Computed values

tetragonal Ir2LaSiAs in P4/nmm, tetragonal, (112)-oriented surface | PET-MAD, on structures that it relaxed and DFT didn't (remark: on (112), nearest to Ir and Si) | dissociative adsorption barrier of gas-phase N2 (MLIP, on MLIP-relaxed structures) 2.08 eV | dissociation barrier of adsorbed N2 (MLIP, on MLIP-relaxed structures) 2.60 eV | MLIP transition-state energy for N2 dissociation on MLIP-relaxed structures 2.08 eV | machine-learned force field (MLFF) energy of side-by-side N2 dissociation products at MLFF-optimized geometries 0.41 eV
orthorhombic GaV3N in Cmcm, orthorhombic, (130)-oriented surface | PET-MAD, on structures that it relaxed and DFT didn't (remark: on (130), nearest to V) | dissociative adsorption barrier of gas-phase N2 (MLIP, on MLIP-relaxed structures) 0.12 eV | dissociation barrier of adsorbed N2 (MLIP, on MLIP-relaxed structures) 0.87 eV | MLIP transition-state energy for N2 dissociation on MLIP-relaxed structures 0.12 eV | machine-learned force field (MLFF) energy of side-by-side N2 dissociation products at MLFF-optimized geometries -2.41 eV
orthorhombic CoZrGe in Pnma, orthorhombic, (101)-oriented surface | PET-MAD (on structures that it relaxed, not DFT) | dissociative adsorption barrier of gas-phase N2 (MLIP, on MLIP-relaxed structures) 1.02 eV | dissociation barrier of adsorbed N2 (MLIP, on MLIP-relaxed structures) 1.92 eV
tetragonal FeLiP in P4/nmm, tetragonal, (001)-oriented surface | PET-MAD (on structures that it relaxed, not DFT) | dissociative adsorption barrier of gas-phase N2 (MLIP, on MLIP-relaxed structures) 3.88 eV | dissociation barrier of adsorbed N2 (MLIP, on MLIP-relaxed structures) 4.05 eV